Computed values

Formula  Space group  Case  Theory  Remark  Result
cobalt nickel arsenide CoNiAs  #62  -  MACE-MPA-0 (machine-learned potential)  without LO-TO splitting  highest optical phonon frequency at Γ 300 1/cm
intermetallic NbNi3  #59  +1.5% shear strain between [010] and [100]  BEEF-vdW  -  DOS within ~0.2 eV of E_F 0.647 states/eV per atom
intermetallic PrAgAl3  #107  +1.5% biaxial strain in the (100) plane  PBEsol  -  magnetic moment per atom 0.44 μB per atom
Sc6WO12  R-3  at 3 GPa  LAK  doubtful  average electron effective mass 4.82 m_0
C14H8O2  #14  -  evGW0@r2SCAN  -  calculated VBM–CBM gap 4.90 eV
Br5 Cs2 I1 Mo1  #107  -  SevenNet-l3i5 (machine-learned potential)  -  mean atomic volume 39.3 Å³/atom
Be3 Hg1 S3 Te1  #156  -  HSEsol  -  calculated smallest direct gap 1.240 eV
titanium oxide Ti9O17  #2  -1% biaxial strain in the (010) plane  GFN1-xTB (tight binding)  -  DOS within ~0.4 eV of E_F 0.885 states/eV per atom; E_strained − E_unstrained 1.558 meV atom⁻¹; average in-plane normal stress (+ tensile, − compressive) -2.869 GPa